{"compound": "amorphous phase of In-Ga-Zn-O with 4:1:1 cation stoichiometry", "system": "In atom (bonded to 6 O; 3.95 Å from the defect) at an O vacancy (charge 0; the missing O was bonded to 3 In; nearest metals In at 1.5 Å, In at 2.3 Å, In at 2.8 Å, In at 3.8 Å and In at 3.9 Å)", "method": "r2SCAN", "remark": "such values missed their lab check, which had only other elements; a learned potential made the glass; includes a lasting rearrangement of the glass", "¹¹⁵In quadrupole coupling C_Q (eQV_zz/h) [MHz]": -96, "EFG asymmetry parameter η": 0.64}
{"compound": "3C-GaP", "system": "P vacancy complexed with a Te-on-P substitution, charge +1, spin 1/2, about C1 symmetry, nucleus: Te with 4 Ga at 2.62 to 2.89 Å, part of the defect, 4.24 Å from the atom with the most spin", "method": "DD-PBE0 on HSE06 geometries", "remark": "this charge is never the stable one; the isotropic part lacks core polarization", "¹²⁵Te isotropic hyperfine parameter a [MHz]": -145, "anisotropic ¹²⁵Te hyperfine constant b (A∥ = a + 2b) [MHz]": -14.9}
{"compound": "Cl-doped CdTe (F-43m, 4.5×10²⁰ cm⁻³, 3.12% of Te sites substituted)", "system": "periodic array of neutral dopants, at the undoped r2SCAN+rVV10 lattice, no spin-orbit coupling", "method": "HSE06 on r2SCAN geometries", "remark": "not checked against measurements", "valence-band shift ΔEv relative to the undoped crystal, aligned at the host cores [eV]": -0.069, "spectral weight retained by the valence band edge [%]": 95, "VBM weight on Cl [%]": 0.3, "conduction-band shift ΔEc relative to the undoped crystal, aligned at the host cores [eV]": -0.185, "band-unfolding weight of the CBM state [%]": 94, "CBM weight on Cl [%]": 1.4}
{"compound": "3C-SiC", "space_group": "F-43m", "system": "P on Si's site next to a vacancy of Si, 3C polytype, charge 0, spin 3/2, about Cs symmetry, nucleus: C with 3 Si at 1.84 Å, with the most spin", "method": "HSE06", "A_iso(¹³C) [MHz]": 41.5, "¹³C anisotropic hyperfine parameter b (A∥ = a + 2b) [MHz]": 19.6, "integrated spin magnetization in the atom's Voronoi volume [electrons]": 0.687, "local s-channel spin population (PAW-sphere projection) [electrons]": 0.029, "p-projected spin magnetization within the atom's PAW sphere [electrons]": 0.338}